Relaxed structures from a DFT study of these cases:
- Au on Si's site with added H near the interface of Si4O5N2 on Si(001)
- Au on Si's site near the interface of Si4O5N2 on Si(001)

They can include metastable forms and reference structures, such as a clean host or a free molecule. Learned potentials proposed many of the starting structures, and made any amorphous part.

A periodic cell (AuH6N22O54Si153, charge -1), relaxed in r2SCAN:
236
Lattice="11.5491 0 0 0 11.5491 0 -0.5436 -0.5228 28.8671" pbc="T T T"
O 10.91 7.298 0.158
O 3.297 11.327 0.31
O 0.391 11.354 0.288
Si 10.296 11.423 0.489
Si 2.192 3.563 0.65
Si 9.295 3.845 0.561
O 5.139 6.028 0.581
Si 4.565 7.54 0.643
Si 4.939 11.254 0.617
Si 5.193 3.286 0.823
Si 9.464 7.453 0.999
Si 2.265 7.597 1.005
Si 1.84 11.356 1.111
Si 9.554 1.792 1.801
O 5.548 8.076 1.827
Si 5.464 5.242 2.028
Si 1.786 5.534 2.009
Si 9.544 9.586 1.952
Si 5.475 1.457 2.125
Si 1.829 1.831 2.224
Si 9.371 5.52 2.217
Si 5.525 9.666 2.28
Si 1.81 9.43 2.372
Si 7.572 1.72 3.249
Si 11.343 1.865 3.403
Si 7.381 5.61 3.404
Si 11.397 5.569 3.413
Si 7.607 9.657 3.383
Si 3.64 5.565 3.496
Si 11.329 9.464 3.507
Si 3.688 1.726 3.624
Si 3.679 9.57 3.734
Si 7.479 3.649 4.713
Si 7.487 7.612 4.697
Si 7.57 -0.06 4.811
Si 11.367 3.716 4.843
Si 11.344 7.505 4.803
Si 11.35 11.456 4.779
Si 3.687 3.691 4.905
Si 3.687 7.516 4.868
Si 3.629 11.452 5.048
Si 9.394 3.711 6.133
Si 9.395 7.536 6.128
Si 9.461 -0.096 6.189
Si 1.731 3.691 6.224
Si 5.633 3.677 6.203
Si 1.721 7.539 6.18
Si 5.629 7.559 6.179
Si 5.646 11.433 6.218
Si 1.653 -0.105 6.251
Si 9.449 1.82 7.55
Si 5.634 5.627 7.547
Si 9.385 5.625 7.523
Si 1.692 9.48 7.53
Si 5.604 9.486 7.545
Si 9.428 9.483 7.5
Si 1.708 1.796 7.606
Si 5.616 1.778 7.587
Si 1.727 5.632 7.57
Si 3.665 1.773 8.911
Si 7.539 1.801 8.922
Si 3.683 5.638 8.909
Si 11.318 5.604 8.895
Si 3.635 9.503 8.863
Si 7.524 9.501 8.905
Si 11.336 9.481 8.896
Si 11.347 1.785 8.953
Si 7.51 5.655 8.956
Si 11.311 7.55 10.222
Si 3.629 7.599 10.245
Si -0.177 -0.159 10.3
Si 3.648 -0.149 10.263
Si 7.552 -0.121 10.274
Si -0.18 3.692 10.306
Si 3.672 3.69 10.268
Si 7.506 3.709 10.286
Si 7.48 7.61 10.304
Si 5.595 -0.057 11.579
Si 9.426 3.648 11.627
Si 5.58 3.758 11.647
Si 1.67 7.496 11.577
Si 9.431 7.603 11.627
Si 5.517 7.753 11.649
Si 9.456 -0.163 11.677
Si 1.77 3.631 11.663
Si 1.759 11.322 11.674
Si 9.452 5.617 12.859
Si 5.487 5.773 12.883
Si 5.567 1.813 13.005
Si 1.741 5.577 12.973
Si 1.835 9.346 12.972
Si 1.772 1.698 13.07
Si 9.449 1.751 13.056
Si 9.443 9.485 13.08
Si 5.552 9.722 13.065
Si 7.482 5.801 14.062
Si -0.233 5.416 14.258
Si -0.103 9.371 14.35
Si -0.172 1.665 14.441
Si 7.483 1.74 14.379
Si 3.652 5.735 14.374
Si 3.707 1.792 14.463
Au 3.681 9.423 14.537
Si 7.506 9.657 14.493
Si 7.304 3.872 15.299
Si -0.14 7.34 15.537
Si 7.456 7.58 15.609
Si 3.589 3.811 15.742
Si 3.909 -0.121 15.836
Si -0.284 3.568 15.833
Si -0.111 11.251 15.795
Si 3.618 7.511 16.005
Si 7.656 -0.002 16.056
Si 9.054 3.859 16.753
Si 5.597 4.448 16.819
Si 9.447 7.095 16.759
Si 1.85 0.111 16.99
H 1.804 1.615 17.004
Si 1.628 6.798 16.987
Si 5.702 6.807 16.985
Si 1.667 4.326 17.075
Si 9.731 -0.06 17.448
Si 5.643 -0.015 17.364
N 9.283 5.433 17.406
O 8.311 2.779 17.821
O 1.316 7.784 18.284
O 5.423 10.131 18.266
O 6.035 3.963 18.37
N 9.756 7.638 18.404
O 10.274 1.108 18.509
N 5.694 1.353 18.501
O 6.287 6.957 18.527
O 9.476 10.242 18.466
O 1.985 3.662 18.556
Si 6.914 2.626 18.652
Si 9.706 6.013 18.935
Si 1.869 -0.075 19.345
Si 9.386 8.938 19.415
O 11.138 5.455 19.463
O 3.419 8.664 19.549
N 3.58 -0.111 19.649
Si 4.445 9.932 19.567
Si 1.812 8.355 19.7
Si 4.558 1.313 19.828
Si 7.145 7.059 19.891
Si 10.883 1.306 20.017
N 1.061 1.459 19.951
Si 1.928 3.014 20.037
N 7.803 8.665 20.023
N 8.496 5.923 20.125
N 1.199 9.977 20.06
O 7.415 2.356 20.165
N 3.49 2.518 20.598
O 1.379 7.088 20.723
O 7.55 -0.3 20.817
Si 0.455 5.693 20.82
O 10.378 9.016 20.758
O 5.408 9.681 20.848
O 10.604 -0.017 20.899
O 10.164 2.488 20.88
O 1.322 4.277 20.975
H 6.167 6.832 20.957
Si 7.016 9.741 21.076
Si -0.097 10.187 21.171
Si 7.056 1.189 21.26
N 5.377 1.16 21.392
Si 9.022 5.636 21.725
N 10.754 5.859 22.033
H 2.907 0.519 22.115
Si 3.88 1.613 22.097
Si 9.275 2.661 22.248
O 8.641 4.144 22.223
O 8.029 1.633 22.476
O 8.109 6.675 22.574
O 7.333 9.266 22.612
O 0.535 10.375 22.671
Si 7.238 7.809 23.315
O 5.648 7.425 23.366
O 10.209 2.45 23.546
O 3.933 2.062 23.669
H 1.274 4.745 23.727
Si 10.96 6.157 23.716
O 10.795 7.744 24.067
Si 1.008 10.889 24.158
H 7.076 4.381 24.333
N 0.863 5.463 24.309
O 3.228 8.089 24.331
O 2.516 -0.072 24.38
O 9.655 5.53 24.472
O 0.062 0.554 24.638
Si 4.71 7.514 24.681
Si 3.576 1.042 24.924
Si 10.494 1.675 24.93
N 7.837 7.747 24.922
N 0.877 9.482 25.121
N 7.11 4.95 25.167
Si 8.386 6.085 25.317
Si 10.903 8.756 25.335
O 4.915 0.276 25.421
O 4.601 6.029 25.368
O 9.789 9.92 25.422
Si 2.197 8.502 25.537
O 9.208 0.93 25.581
N 5.378 8.623 25.815
O 10.999 2.792 25.972
Si 1.349 5.551 25.963
Si 7.06 8.835 26.029
N 7.272 10.558 26.017
O 3.025 1.945 26.15
Si 5.732 5.145 26.162
O 1.812 7.079 26.215
Si 8.9 11.025 26.227
O 2.476 4.471 26.39
O 2.959 9.385 26.645
Si 5.932 -0.078 26.651
O 10.877 7.918 26.714
N 5.094 3.674 26.789
N 8.866 6.157 26.944
Si 3.4 3.289 27.016
N 0.004 5.261 27.006
Si 4.453 9.105 27.165
O 6.491 1.301 27.3
Si -0.397 3.62 27.343
O 6.291 6.038 27.411
Si 10.456 6.515 27.422
O 7.451 8.386 27.549
O 9.227 11.025 27.82
Si 6.076 2.756 27.925
Si 7.622 6.8 27.946
N 5.098 10.541 27.876
O 0.723 2.835 28.191
O 4.371 7.889 28.209
O 9.889 3.599 28.316
O 7.431 3.453 28.465
H 1.203 7.322 28.517
N 3.188 2.994 28.729

A periodic cell (AuH6N22O54Si153, net moment 1 μB), relaxed in r2SCAN:
236
Lattice="11.5491 0 0 0 11.5491 0 -0.5436 -0.5228 28.8671" pbc="T T T"
O 10.909 7.299 0.164
O 3.297 11.331 0.313
O 0.39 11.356 0.29
Si 10.295 11.424 0.487
Si 2.191 3.562 0.646
Si 9.293 3.848 0.562
O 5.137 6.029 0.582
Si 4.563 7.541 0.644
Si 4.939 11.255 0.615
Si 5.194 3.286 0.821
Si 9.462 7.455 1
Si 2.263 7.599 1.002
Si 1.84 11.358 1.11
Si 9.552 1.794 1.799
O 5.542 8.075 1.834
Si 5.462 5.242 2.027
Si 1.784 5.535 2.005
Si 9.543 9.588 1.95
Si 5.477 1.458 2.127
Si 1.828 1.833 2.224
Si 9.368 5.522 2.219
Si 5.524 9.668 2.278
Si 1.809 9.431 2.369
Si 7.574 1.725 3.248
Si 11.341 1.867 3.399
Si 7.378 5.614 3.402
Si 11.395 5.57 3.409
Si 7.607 9.661 3.379
Si 3.637 5.567 3.492
Si 11.328 9.466 3.503
Si 3.687 1.73 3.621
Si 3.678 9.574 3.731
Si 7.481 3.656 4.712
Si 7.486 7.617 4.691
Si 7.571 -0.057 4.807
Si 11.365 3.718 4.839
Si 11.343 7.507 4.797
Si 11.349 11.46 4.773
Si 3.686 3.695 4.901
Si 3.686 7.519 4.862
Si 3.628 11.456 5.044
Si 9.397 3.717 6.134
Si 9.394 7.54 6.122
Si 1.652 -0.1 6.244
Si 5.647 -0.111 6.21
Si 9.462 -0.091 6.184
Si 1.729 3.694 6.217
Si 5.634 3.683 6.196
Si 1.72 7.542 6.172
Si 5.629 7.563 6.171
Si 9.444 1.823 7.546
Si 5.636 5.632 7.538
Si 9.394 5.635 7.524
Si 1.691 9.484 7.518
Si 5.605 9.49 7.534
Si 9.428 9.487 7.492
Si 1.705 1.8 7.598
Si 5.616 1.784 7.578
Si 1.726 5.635 7.562
Si 3.634 9.508 8.847
Si 3.664 1.784 8.896
Si 7.532 1.8 8.922
Si 11.344 1.802 8.943
Si 3.683 5.635 8.893
Si 7.514 5.648 8.946
Si 11.329 5.622 8.902
Si 7.524 9.502 8.896
Si 11.338 9.491 8.887
Si 3.644 -0.14 10.238
Si 3.636 7.6 10.219
Si 11.33 7.576 10.233
Si 7.541 -0.127 10.274
Si 11.351 -0.145 10.28
Si -0.183 3.706 10.302
Si 3.671 3.695 10.26
Si 7.505 3.708 10.283
Si 7.503 7.605 10.282
Si 1.746 -0.162 11.636
Si 5.573 -0.074 11.581
Si 5.577 3.738 11.642
Si 9.425 3.654 11.623
Si 1.706 7.526 11.59
Si 9.44 7.606 11.626
Si 5.53 7.704 11.607
Si 9.447 -0.152 11.676
Si 1.768 3.662 11.652
Si 9.46 5.62 12.856
Si 5.499 5.75 12.878
Si 1.822 9.438 12.939
Si 5.56 1.794 13.007
Si 1.748 5.6 12.978
Si 5.548 9.652 13.012
Si 1.751 1.735 13.059
Si 9.438 1.76 13.055
Si 9.436 9.492 13.069
Si 7.491 5.793 14.059
Si -0.227 5.429 14.258
Si -0.185 1.685 14.437
Si 7.474 1.732 14.38
Si 3.684 1.786 14.445
Si 3.666 5.738 14.365
Si -0.101 9.393 14.38
Au 3.676 9.379 14.546
Si 7.484 9.638 14.512
Si 7.31 3.865 15.294
Si -0.127 7.349 15.544
Si 7.476 7.561 15.614
Si -0.149 -0.269 15.801
Si -0.284 3.584 15.835
Si 3.589 3.809 15.75
Si 3.818 -0.12 15.854
Si 7.631 -0.011 16.057
Si 3.674 7.49 16.056
Si 9.053 3.858 16.756
Si 5.605 4.426 16.817
Si 9.462 7.093 16.776
Si 1.789 0.126 17.025
H 1.776 1.63 17.013
Si 1.636 6.816 17.002
Si 5.746 6.777 17.004
Si 1.67 4.328 17.084
Si 5.616 -0.047 17.36
N 9.287 5.429 17.412
Si 9.703 -0.061 17.467
O 8.304 2.762 17.801
O 1.311 7.796 18.291
O 5.399 10.104 18.255
O 6.031 3.938 18.364
N 9.761 7.632 18.417
O 10.258 1.104 18.518
N 5.672 1.333 18.476
O 6.299 6.931 18.543
O 9.463 10.229 18.467
Si 6.908 2.598 18.638
O 1.977 3.659 18.559
Si 9.707 6.004 18.95
Si 1.855 -0.08 19.375
Si 9.381 8.93 19.43
O 11.142 5.447 19.466
N 3.57 -0.122 19.64
O 3.41 8.651 19.558
Si 4.434 9.919 19.574
Si 1.803 8.351 19.72
Si 4.548 1.303 19.823
Si 7.149 7.042 19.915
Si 10.87 1.304 20.029
N 1.05 1.456 19.961
Si 1.923 3.009 20.046
N 7.797 8.652 20.03
O 7.413 2.321 20.143
N 8.499 5.91 20.136
N 1.19 9.973 20.079
N 3.485 2.507 20.592
O 1.373 7.081 20.728
O 7.548 -0.315 20.815
Si 0.45 5.685 20.832
O 10.371 9.012 20.769
O 5.404 9.675 20.846
O 10.591 -0.022 20.902
O 10.152 2.488 20.884
O 1.321 4.27 20.98
H 6.159 6.815 20.968
Si 7.012 9.73 21.086
Si -0.109 10.185 21.19
Si 7.054 1.174 21.257
N 5.374 1.15 21.378
Si 9.021 5.628 21.741
N 10.752 5.851 22.041
H 2.907 0.51 22.112
Si 3.881 1.604 22.097
O 8.63 4.138 22.232
Si 9.267 2.657 22.259
O 8.02 1.628 22.472
O 8.106 6.679 22.571
O 7.328 9.261 22.619
O 0.523 10.383 22.683
Si 7.235 7.805 23.325
O 5.645 7.42 23.37
O 10.205 2.441 23.549
O 3.938 2.055 23.664
H 1.253 4.718 23.748
Si 10.961 6.155 23.726
O 10.797 7.742 24.07
Si 1.006 10.893 24.172
H 7.079 4.371 24.342
N 0.864 5.461 24.315
O 3.226 8.089 24.334
O 2.517 -0.072 24.379
O 9.65 5.527 24.471
O 0.065 0.56 24.654
Si 4.707 7.511 24.686
Si 3.577 1.04 24.926
Si 10.49 1.675 24.939
N 7.837 7.743 24.928
N 0.876 9.482 25.127
N 7.109 4.948 25.171
Si 8.385 6.08 25.324
Si 10.902 8.755 25.339
O 4.916 0.275 25.422
O 4.598 6.027 25.372
O 9.788 9.92 25.421
Si 2.197 8.503 25.541
O 9.203 0.929 25.583
N 5.377 8.621 25.818
O 10.986 2.8 25.976
Si 1.35 5.553 25.969
Si 7.059 8.832 26.034
N 7.271 10.555 26.018
O 3.025 1.947 26.146
Si 5.73 5.144 26.165
O 1.812 7.08 26.22
Si 8.899 11.023 26.228
O 2.476 4.471 26.395
O 2.959 9.386 26.648
Si 5.934 -0.078 26.652
O 10.874 7.919 26.719
N 5.094 3.672 26.79
Si 3.4 3.288 27.015
N 0.005 5.263 27.013
N 8.867 6.154 26.95
Si 4.453 9.106 27.167
O 6.493 1.3 27.301
Si -0.398 3.624 27.348
O 6.289 6.037 27.415
Si 10.455 6.516 27.427
O 7.45 8.385 27.554
O 9.226 11.024 27.821
Si 6.078 2.755 27.923
Si 7.62 6.798 27.948
N 5.098 10.543 27.877
O 0.723 2.831 28.189
O 4.372 7.894 28.215
O 9.893 3.605 28.329
O 7.432 3.455 28.464
H 1.201 7.327 28.515
N 3.188 2.991 28.73

A periodic cell (AuH6N22O54Si153, charge +1), relaxed in r2SCAN:
236
Lattice="11.5491 0 0 0 11.5491 0 -0.5436 -0.5228 28.8671" pbc="T T T"
O 10.91 7.303 0.171
O 3.298 11.335 0.318
O 0.39 11.358 0.295
Si 10.295 11.426 0.486
Si 2.192 3.56 0.641
Si 9.291 3.852 0.564
O 5.134 6.03 0.583
Si 4.562 7.543 0.645
Si 4.941 11.258 0.613
Si 5.196 3.285 0.818
Si 9.462 7.457 1.001
Si 2.261 7.601 1
Si 1.84 11.36 1.111
Si 9.551 1.796 1.799
O 5.536 8.075 1.841
Si 9.542 9.591 1.949
Si 5.46 5.242 2.025
Si 1.781 5.536 2.002
Si 5.478 1.46 2.128
Si 1.827 1.836 2.224
Si 9.365 5.525 2.221
Si 5.523 9.669 2.277
Si 1.809 9.432 2.369
Si 7.574 1.73 3.248
Si 11.339 1.871 3.397
Si 7.375 5.619 3.4
Si 11.393 5.572 3.407
Si 7.606 9.665 3.376
Si 3.634 5.57 3.488
Si 11.326 9.47 3.501
Si 3.687 1.735 3.618
Si 3.677 9.579 3.73
Si 7.48 3.663 4.71
Si 7.484 7.622 4.686
Si 7.569 -0.052 4.803
Si 11.348 -0.085 4.769
Si 11.362 3.721 4.839
Si 11.341 7.51 4.793
Si 3.683 3.699 4.898
Si 3.684 7.522 4.857
Si 3.627 -0.088 5.041
Si 9.393 3.723 6.133
Si 9.392 7.543 6.115
Si 1.65 -0.095 6.238
Si 5.646 -0.105 6.205
Si 9.46 -0.086 6.178
Si 1.726 3.698 6.213
Si 5.631 3.688 6.192
Si 1.719 7.545 6.166
Si 5.627 7.568 6.165
Si 9.434 1.826 7.542
Si 5.635 5.638 7.531
Si 9.396 5.643 7.523
Si 1.689 9.489 7.508
Si 5.604 9.495 7.525
Si 9.426 9.491 7.481
Si 1.702 1.805 7.592
Si 5.613 1.79 7.573
Si 1.724 5.64 7.556
Si 3.633 9.514 8.834
Si 3.662 1.791 8.889
Si 7.523 1.798 8.923
Si 11.336 1.817 8.931
Si 3.682 5.636 8.884
Si 7.512 5.644 8.938
Si 11.333 5.633 8.903
Si 7.523 9.505 8.886
Si 11.336 9.5 8.875
Si 3.638 -0.137 10.225
Si 3.635 7.606 10.202
Si 11.338 7.595 10.231
Si 7.529 -0.135 10.275
Si 11.329 -0.131 10.255
Si -0.185 3.716 10.297
Si 3.67 3.7 10.256
Si 7.504 3.706 10.281
Si 7.516 7.604 10.264
Si 1.724 -0.123 11.601
Si 5.553 -0.096 11.588
Si 1.767 3.682 11.645
Si 5.575 3.718 11.638
Si 9.425 3.659 11.619
Si 1.721 7.552 11.591
Si 9.446 7.61 11.62
Si 5.538 7.671 11.577
Si 9.438 -0.143 11.673
Si 9.469 5.625 12.851
Si 5.514 5.735 12.866
Si 1.804 9.501 12.913
Si 1.734 1.754 13.048
Si 5.556 1.774 13.01
Si 1.749 5.623 12.973
Si 5.567 9.597 12.992
Si 9.432 1.768 13.052
Si 9.435 9.498 13.056
Si 7.502 5.792 14.054
Si -0.221 5.444 14.259
Si 3.679 5.751 14.341
Si -0.192 1.7 14.436
Si 7.47 1.726 14.381
Si 3.667 1.757 14.428
Si -0.104 9.412 14.387
Au 3.652 9.35 14.529
Si 7.486 9.628 14.523
Si 7.32 3.863 15.286
Si -0.117 7.364 15.543
Si 7.502 7.552 15.613
Si 3.594 3.809 15.75
Si -0.176 -0.25 15.801
Si -0.281 3.6 15.833
Si 3.758 -0.154 15.882
Si 7.62 -0.019 16.057
Si 3.736 7.496 16.1
Si 9.057 3.859 16.759
Si 5.615 4.415 16.809
Si 9.48 7.091 16.792
H 1.78 1.626 17.005
Si 1.648 6.85 17.006
Si 5.792 6.764 17.02
Si 1.744 0.122 17.053
Si 1.68 4.334 17.086
Si 5.61 -0.08 17.363
N 9.293 5.428 17.418
Si 9.689 -0.061 17.482
O 8.302 2.752 17.784
O 1.31 7.815 18.294
O 5.394 10.076 18.257
O 6.029 3.918 18.351
N 9.768 7.627 18.428
O 10.252 1.103 18.523
N 5.659 1.317 18.452
O 9.46 10.22 18.467
Si 6.907 2.577 18.623
O 1.979 3.661 18.556
O 6.323 6.906 18.555
Si 9.713 5.998 18.963
Si 1.849 -0.085 19.399
Si 9.38 8.926 19.442
O 11.151 5.442 19.467
N 3.568 -0.132 19.629
O 3.408 8.641 19.564
Si 4.431 9.907 19.585
Si 1.8 8.351 19.737
Si 4.544 1.295 19.817
Si 7.16 7.03 19.939
Si 10.866 1.305 20.037
N 1.047 1.456 19.961
Si 1.925 3.008 20.047
N 7.797 8.644 20.037
O 7.414 2.297 20.122
N 8.507 5.899 20.146
N 1.191 9.97 20.098
N 3.487 2.5 20.583
O 1.373 7.075 20.728
O 7.55 -0.325 20.811
Si 0.452 5.678 20.841
O 10.37 9.011 20.777
O 10.587 -0.024 20.901
O 10.149 2.491 20.885
O 5.404 9.669 20.851
O 1.326 4.266 20.979
H 6.157 6.805 20.979
Si 7.013 9.722 21.095
Si -0.114 10.186 21.208
Si 7.056 1.163 21.252
N 5.375 1.142 21.365
Si 9.026 5.622 21.757
N 10.757 5.845 22.047
H 2.911 0.505 22.103
Si 3.885 1.599 22.095
O 8.626 4.133 22.24
Si 9.266 2.654 22.266
O 8.017 1.625 22.464
O 8.109 6.683 22.569
O 7.33 9.26 22.626
O 0.515 10.391 22.695
Si 7.237 7.803 23.335
O 5.648 7.419 23.373
O 10.207 2.43 23.549
O 3.947 2.049 23.658
Si 10.967 6.154 23.736
H 1.236 4.693 23.77
O 10.806 7.74 24.075
Si 1.007 10.897 24.186
H 7.08 4.368 24.348
N 0.869 5.458 24.322
O 3.228 8.092 24.336
O 2.52 -0.07 24.375
O 9.649 5.527 24.47
O 0.072 0.566 24.672
Si 4.708 7.511 24.689
Si 3.582 1.039 24.926
Si 10.49 1.676 24.948
N 7.841 7.741 24.934
N 0.878 9.484 25.133
N 7.109 4.948 25.175
Si 8.387 6.077 25.331
Si 10.905 8.756 25.345
O 4.92 0.275 25.423
O 4.598 6.027 25.375
O 9.79 9.92 25.422
Si 2.2 8.505 25.544
O 9.201 0.929 25.585
N 5.38 8.62 25.821
O 10.975 2.81 25.978
Si 1.353 5.555 25.976
Si 7.061 8.831 26.039
N 7.273 10.553 26.02
O 3.026 1.95 26.142
Si 5.73 5.145 26.168
O 1.812 7.083 26.223
Si 8.899 11.022 26.229
O 2.478 4.473 26.403
Si 5.938 -0.077 26.653
O 10.873 7.921 26.725
O 2.962 9.388 26.652
N 5.096 3.671 26.792
Si 3.402 3.288 27.014
N 0.008 5.266 27.021
N 8.869 6.151 26.956
Si 4.455 9.108 27.168
O 6.498 1.3 27.303
Si -0.398 3.627 27.352
O 6.288 6.036 27.419
Si 10.457 6.518 27.433
O 7.452 8.385 27.559
O 9.226 11.025 27.823
Si 6.081 2.755 27.921
N 5.101 10.545 27.88
Si 7.62 6.797 27.95
O 0.724 2.828 28.187
O 4.376 7.899 28.221
O 9.899 3.61 28.342
O 7.433 3.457 28.465
H 1.196 7.335 28.516
N 3.189 2.987 28.73

A periodic cell (AuH6N22O54Si153, charge +2, net moment 1 μB), relaxed in r2SCAN:
236
Lattice="11.5491 0 0 0 11.5491 0 -0.5436 -0.5228 28.8671" pbc="T T T"
O 10.908 7.299 0.17
O 3.298 11.334 0.336
O 0.386 11.355 0.311
Si 10.29 11.425 0.483
Si 2.192 3.556 0.634
Si 9.289 3.851 0.557
O 5.14 6.026 0.589
Si 4.567 7.539 0.643
Si 4.943 11.261 0.609
Si 5.196 3.281 0.808
Si 9.458 7.451 0.993
Si 2.264 7.593 0.995
Si 1.837 11.357 1.116
Si 9.546 1.796 1.802
O 5.54 8.076 1.841
Si 9.533 9.584 1.949
Si 5.463 5.236 2.026
Si 1.782 5.529 2.007
Si 5.483 1.463 2.133
Si 1.823 1.838 2.234
Si 9.364 5.521 2.221
Si 5.522 9.665 2.286
Si 1.804 9.416 2.374
Si 7.577 1.726 3.252
Si 11.335 1.869 3.397
Si 7.378 5.613 3.404
Si 11.391 5.565 3.405
Si 7.605 9.663 3.383
Si 3.635 5.56 3.487
Si 11.317 9.472 3.497
Si 3.688 1.728 3.617
Si 3.668 9.572 3.732
Si 7.482 3.659 4.717
Si 7.485 7.617 4.689
Si 7.571 -0.056 4.81
Si 11.361 3.717 4.845
Si 11.345 7.504 4.792
Si 11.347 11.459 4.774
Si 3.684 3.692 4.905
Si 3.687 7.51 4.86
Si 3.629 11.452 5.045
Si 9.396 3.717 6.139
Si 9.393 7.542 6.115
Si 1.648 -0.097 6.24
Si 5.647 -0.109 6.209
Si 9.46 -0.088 6.185
Si 1.727 3.693 6.215
Si 5.633 3.682 6.195
Si 1.72 7.544 6.165
Si 5.629 7.563 6.166
Si 5.635 5.634 7.533
Si 9.402 5.641 7.524
Si 1.695 9.485 7.51
Si 5.608 9.491 7.528
Si 9.432 9.487 7.486
Si 1.703 1.799 7.597
Si 5.613 1.784 7.578
Si 9.438 1.819 7.551
Si 1.728 5.636 7.557
Si 3.637 9.509 8.836
Si 3.662 1.787 8.893
Si 7.522 1.794 8.926
Si 11.341 1.813 8.939
Si 3.684 5.634 8.886
Si 7.514 5.642 8.936
Si 11.337 5.632 8.902
Si 7.525 9.502 8.889
Si 11.341 9.498 8.879
Si 3.643 -0.143 10.229
Si 3.64 7.603 10.204
Si 11.343 7.593 10.233
Si 7.534 -0.139 10.278
Si 11.339 -0.139 10.267
Si -0.183 3.714 10.296
Si 3.67 3.696 10.256
Si 7.506 3.704 10.278
Si 7.522 7.6 10.263
Si 1.739 -0.128 11.617
Si 5.556 -0.097 11.592
Si 1.766 3.679 11.643
Si 5.577 3.717 11.634
Si 9.425 3.66 11.616
Si 1.727 7.542 11.593
Si 9.449 7.61 11.62
Si 5.543 7.668 11.577
Si 9.442 -0.141 11.676
Si 9.473 5.625 12.847
Si 5.52 5.731 12.862
Si 1.788 9.484 12.928
Si 5.559 1.776 13.009
Si 1.748 5.616 12.972
Si 5.592 9.592 12.993
Si 1.735 1.755 13.051
Si 9.434 1.772 13.051
Si 9.435 9.498 13.054
Si 7.506 5.796 14.049
Si -0.221 5.442 14.259
Si 3.68 5.74 14.331
Si -0.193 1.701 14.437
Si 7.47 1.733 14.383
Si 3.668 1.764 14.426
Si -0.113 9.412 14.397
Au 3.671 9.365 14.532
Si 7.496 9.633 14.528
Si 7.323 3.872 15.283
Si -0.124 7.361 15.541
Si 7.509 7.555 15.606
Si -0.177 -0.246 15.803
Si -0.282 3.602 15.833
Si 3.596 3.811 15.75
Si 3.755 -0.14 15.886
Si 7.622 -0.011 16.057
Si 3.728 7.475 16.078
Si 9.055 3.862 16.761
Si 5.614 4.423 16.81
Si 9.478 7.092 16.796
H 1.772 1.632 16.995
Si 5.797 6.779 17.013
Si 1.641 6.858 17.004
Si 1.741 0.129 17.057
Si 1.681 4.333 17.086
Si 5.614 -0.072 17.366
N 9.293 5.43 17.418
Si 9.69 -0.055 17.487
O 8.299 2.754 17.781
O 6.03 3.927 18.346
O 1.314 7.826 18.286
O 5.392 10.083 18.251
N 5.658 1.325 18.45
N 9.766 7.631 18.427
O 10.253 1.11 18.522
O 6.321 6.921 18.547
O 9.457 10.223 18.463
Si 6.906 2.583 18.626
O 1.981 3.665 18.553
Si 9.711 6.001 18.965
Si 1.85 -0.078 19.405
Si 9.379 8.93 19.442
O 11.151 5.447 19.462
N 3.568 -0.126 19.625
O 3.409 8.646 19.558
Si 4.431 9.912 19.583
Si 1.802 8.357 19.735
Si 4.544 1.301 19.819
Si 7.157 7.037 19.938
Si 10.866 1.311 20.039
N 1.048 1.462 19.959
Si 1.926 3.014 20.049
N 7.795 8.649 20.036
O 7.412 2.304 20.123
N 8.503 5.903 20.143
N 1.191 9.976 20.096
N 3.488 2.505 20.582
O 1.371 7.081 20.721
O 7.551 -0.32 20.807
Si 0.451 5.683 20.839
O 10.371 9.014 20.774
O 5.405 9.675 20.848
O 10.588 -0.021 20.899
O 10.147 2.496 20.884
O 1.326 4.272 20.975
H 6.149 6.808 20.971
Si 7.013 9.729 21.096
Si -0.115 10.188 21.207
Si 7.056 1.167 21.254
N 5.374 1.146 21.364
Si 9.023 5.626 21.756
N 10.755 5.849 22.044
H 2.91 0.511 22.102
Si 3.886 1.603 22.096
O 8.624 4.137 22.238
Si 9.264 2.659 22.266
O 8.017 1.628 22.465
O 8.105 6.687 22.565
O 7.329 9.265 22.625
O 0.514 10.389 22.693
Si 7.235 7.807 23.333
O 5.646 7.425 23.371
O 10.207 2.437 23.548
O 3.948 2.05 23.661
Si 10.966 6.155 23.733
H 1.231 4.69 23.77
O 10.805 7.74 24.076
Si 1.005 10.897 24.184
H 7.076 4.369 24.343
N 0.867 5.458 24.319
O 3.225 8.096 24.338
O 2.518 -0.072 24.373
O 9.648 5.527 24.466
O 0.068 0.565 24.668
Si 4.704 7.513 24.685
Si 3.579 1.036 24.924
Si 10.488 1.676 24.943
N 7.839 7.741 24.933
N 0.876 9.486 25.136
N 7.108 4.947 25.172
Si 8.385 6.077 25.325
Si 10.903 8.756 25.344
O 4.916 0.272 25.425
O 4.595 6.029 25.372
O 9.787 9.92 25.422
Si 2.196 8.506 25.545
O 9.199 0.931 25.585
N 5.379 8.62 25.822
O 10.976 2.808 25.977
Si 1.351 5.556 25.973
Si 7.06 8.83 26.038
N 7.272 10.552 26.023
O 3.024 1.946 26.143
Si 5.728 5.147 26.161
O 1.81 7.083 26.224
Si 8.899 11.024 26.224
O 2.475 4.473 26.405
Si 5.937 -0.078 26.65
O 10.87 7.922 26.727
O 2.957 9.386 26.659
N 5.093 3.671 26.788
Si 3.401 3.286 27.005
N 0.008 5.265 27.022
N 8.867 6.147 26.953
Si 4.453 9.106 27.166
O 6.499 1.298 27.303
Si -0.4 3.627 27.346
O 6.283 6.034 27.418
Si 10.455 6.517 27.429
O 7.45 8.383 27.559
O 9.229 11.027 27.821
Si 6.082 2.755 27.91
Si 7.616 6.795 27.942
N 5.098 10.544 27.882
O 0.719 2.825 28.187
O 4.377 7.901 28.226
O 9.9 3.607 28.343
O 7.429 3.457 28.466
H 1.195 7.329 28.513
N 3.189 2.984 28.729
